DFT results

[DFT (r2SCAN)] Ir3Zn5 (I4/mmm): states at the Fermi level per eV per atom of its element (Ir 5d) = 0.34, states at the Fermi level per eV per atom of its element (Zn 3d) = 0.014